Calculated properties

Lu4O12Zr3 in P1 was studied in r2SCAN+D3(BJ)-ATM, where its E_form equals -3.86 eV atom⁻¹. Within DFT (LDA), the (110) face of AuCsSe3U in Cmcm (film thickness 4.0 Å) is found to have a maximum atom-resolved spin moment of 1.945 μ_B.